Computed values

- Hf<sub>2</sub>CN (R-3m): GGA-PBEsol E<sub>form</sub> -1.67 eV/atom
- GaB<sub>2</sub>N<sub>2</sub>P (P3m1): DFT-LDA (remark: doubtful: it includes the strain energy of another functional's geometry) E<sub>form</sub> -0.81 eV/atom
- magnesium zinc sulfide (MgZn<sub>4</sub>S<sub>5</sub>) (R3m): PBE+D3 (remark: doubtful: it includes the strain energy of another functional's geometry) E<sub>form</sub> -1.00 eV/atom
- scandium bromide (ScBr<sub>2</sub>) (Fm-3m): GGA-PBEsol E<sub>form</sub> -1.39 eV/atom
- calcium germanide (CaGe<sub>2</sub>) (I4/mmm): GGA-PBEsol E<sub>form</sub> -0.35 eV/atom
- Al<sub>2</sub>AsSb (P3m1): revPBE E<sub>form</sub> -0.30 eV/atom
- Mg<sub>2</sub>SSe (R3m): PET-OMAD-S (machine-learned potential) E<sub>form</sub> -1.31 eV/atom
- sodium copper vanadium oxide (Na<sub>3</sub>CuV<sub>3</sub>O<sub>8</sub>) (P-1): PBE+U E<sub>form</sub> -2.12 eV/atom
- OsSi (P63/mmc), started as wurtzite: GGA-PBE E<sub>form</sub> 0.45 eV/atom; vs measured: OsSi (P213): formation enthalpy = -65.2 kJ/mol (298 K)
- ZrTaSi2 (P4/mmm): MACE-MPA-0 (machine-learned potential) E<sub>form</sub> -0.41 eV/atom
- rock-salt HfC (Fm-3m): PET-OMat-S (machine-learned potential) E<sub>form</sub> -1.01 eV/atom; vs measured: formation enthalpy = -225.9 kJ/mol (cubic, 298 K)
- Si<sub>4</sub>CGe<sub>3</sub> (Amm2): GGA-PBEsol E<sub>form</sub> 0.26 eV/atom
- zirconium niobium silicide (ZrNb<sub>3</sub>Si<sub>4</sub>) (Pm): RPBE E<sub>form</sub> -0.63 eV/atom
- SrAlGeH (P3m1): PET-OMat-S+D3(BJ) (machine-learned potential) E<sub>form</sub> -0.55 eV/atom
- CuInSn2O6 (Pmm2): MACE-MPA-0 (machine-learned potential) E<sub>form</sub> -1.31 eV/atom
- lithium tantalum sulfide (LiTaS<sub>3</sub>) (R3c): GGA-PBEsol (remark: doubtful: it includes the strain energy of another functional's geometry) E<sub>form</sub> -1.00 eV/atom